compound  symmetry  case  method  remark  result
ZnCaBa  C2/m  (010) slab, 6.7 Å slab  PBEsol  -  density of states within about 0.2 eV of the Fermi level 1.193 states/eV per atom
Co₄Rh₃Ru₅  P3m1  copper substitutional on cobalt (next to 6 Co, 3 Rh and 3 Ru), doped with 25% copper  PBEsol  -  lattice constant a 2.653 Å; lattice constant c 24.91 Å; mean distance from the doped site to its 12 nearest neighbours 2.642 Å; change in volume per atom 0.920 %
CdCu₂GeS₃Te  Cm  -  HSE06  -  volume 22.1 Å³/atom
Ni₃PtFe₃Mn  Imm2  zinc substitutional on nickel (site 2 of 3), doped with 16.7% zinc  AM05  -  density of states within about 0.4 eV of the Fermi level 1.024 states/eV per atom; spin polarisation near the Fermi level -9.81 %; net spin moment of the cell 24.23 μB; largest spin moment on one atom 2.772 μB
CuAl2O4  Fd-3m  -  r2SCAN+D3(BJ)  -  density of states within about 0.4 eV of the Fermi level 0.424 states/eV per atom; spin polarisation near the Fermi level -97.00 %; largest spin moment on one atom 0.673 μB
TiSi₂C₃  Imm2  (100) slab, 9.4 Å slab  PBEsol  -  ionization potential 4.72 eV
AlMn₂Cr  P4/mmm  (110) slab, 8.0 Å slab  PBEsol  doubtful  work function 4.91 eV
Mo₂TaCN₂  P-6m2  (11-20) slab, 8.7 Å slab  SevenNet-0 (machine-learned potential)  -  surface energy 1.86 J/m2